Computed values

[SevenNet-0+D3(BJ) (machine-learned potential)] Ga4AlPAs4 (R3m): min. optical phonon freq. at Γ (imag. as negative) = 41.70 cm^-1
[LDA] ordered GaSe0.5S0.5 (P-6m2): min. optical phonon freq. at Γ (imag. as negative) = 16.36 cm^-1